With r²SCAN+rVV10, we obtain for P63/mmc Mg(0001) on Pnma Co2Si(001) a work of separation per unit area of 2.38 J/m², a shortest interfacial contact distance of 2.37 Å and a V_CPD of -0.894 eV.
With r²SCAN+rVV10, we obtain for Fm-3m Pd(110) on Fm-3m CrN(100) (remark: this method failed a lab check: work of separation) a work of separation per unit area of 2.41 J/m².
Calculations on Zr2Ru5SiB2 (P4/mbm) with r2SCAN yield a magnetization M of 0.00 μ_B/atom.
Calculations on an orthorhombic BaPbO3(100)/cubic BaF2(110) heterostructure, fit 2 with r²SCAN+rVV10 with HSE06 band edges yield a valence band offset of BaPbO3 with respect to BaF2 of 3.16 eV and a conduction band offset of BaPbO3 with respect to BaF2 of -5.15 eV.
With r²SCAN+rVV10, we obtain for skutterudite CoSb3(110) covered by cubic BP(110) a shortest interfacial contact distance of 2.12 Å.
With r²SCAN+rVV10, we obtain for P4/nmm CuMnAs(001) on P31c Si3N4(10-10) a shortest interfacial contact distance of 1.88 Å and an interface dipole potential step ΔV of -0.259 eV.
Calculations on P21/c NdS2(100) on Fm-3m MgSe(100) with r²SCAN+rVV10 yield a work of separation per unit area of 1.13 J/m², a shortest interfacial contact distance of 2.54 Å and an interface dipole potential step ΔV of 0.247 eV.
Calculations on a trigonal Mg4Ta2O9(0001)/X1-La2SiO5(010) heterostructure with r²SCAN+rVV10 with HSE06 band edges yield a valence band offset of Mg4Ta2O9 with respect to La2SiO5 of -0.639 eV and a conduction band offset of Mg4Ta2O9 with respect to La2SiO5 of -0.994 eV.
With r²SCAN+rVV10 with HSE06 band edges, we obtain for the rock-salt NdTe(100)/hexagonal BeO(10-10) interface (remark: this method failed a lab check: a barrier's change between two metals on one substrate; 4f levels left out) an electron injection barrier of 3.76 eV and a hole injection barrier of 5.83 eV.
Calculations on orthorhombic CaCl2(010) covered by fcc Ag(111) with r²SCAN+rVV10 yield a shortest interfacial contact distance of 2.80 Å and an interface dipole potential step ΔV of -0.485 eV.
With r²SCAN+rVV10 with HSE06 band edges, we obtain for the hexagonal TaSi2(10-10)/rhombohedral Ga3PO7(11-20) interface (remark: this method failed a lab check: a barrier's change between two metals on one substrate) an electron injection barrier of 0.779 eV and a hole injection barrier of 4.69 eV.
Calculations on LaB3O6 (P21/c) with r²SCAN+rVV10 yield a work of adhesion to Ag(111) (r2SCAN+rVV10) of 0.64 J/m², a r2SCAN+rVV10 interfacial energy with Ag(111) of 1.61 J/m² and a Wad/W_coh with Ag(111) (r²SCAN+rVV10) of 0.27.
With r²SCAN+rVV10, we obtain for cubic InP(110) covered by orthorhombic Cs2P3(100) a work of separation per unit area of 0.363 J/m², a shortest interfacial contact distance of 2.61 Å and an interface dipole potential step ΔV of -1.69 eV.
With r²SCAN+rVV10, we obtain for the TiN(001)–KBr(001) interface an interfacial spacing d of 3.16 Å.
With r²SCAN+rVV10, we obtain for hcp Os(0001) covered by FeB-type ZrGe(001) a work of separation per unit area of 3.69 J/m², a shortest interfacial contact distance of 2.52 Å and a V_CPD of -1.57 eV.
Calculations on Mo0.5W0.5S2 on PtTeSe with r²SCAN+rVV10 with HSE06 band edges (remark: this method failed a lab check: barrier for holes) yield a valence band offset of PtTeSe with respect to Mo0.5W0.5S2 of 0.406 eV.